DFT results

According to LAK on r2SCAN geometries, an O atom (bonded to 1 In and 2 Ga at 1.81 to 2.10 Å) in amorphous indium gallium zinc oxide with an atomic ratio of In:Ga:Zn = 1:4:1 (melt-quench model no. 3, without defects) (remark: such values missed their lab check; a learned potential made the glass; the sign means little, as η is near 1) has a nuclear quadrupole coupling constant C_Q of ¹⁷O of -3.27 MHz.
According to LAK on r2SCAN geometries, an O atom (bonded to 3 Ga; 3.40 Å from the defect) at an O vacancy (charge 0; the missing O was bonded to 3 Ga; nearest metals Ga at 1.4 Å, Ga at 1.7 Å, Ga at 2.1 Å, Ga at 3.1 Å and Ga at 3.6 Å) in amorphous In-Ga-O with In:Ga = 1:5 (remark: such values missed their lab check; a learned potential made the glass) has a nuclear quadrupole coupling constant C_Q of ¹⁷O of 5.34 MHz.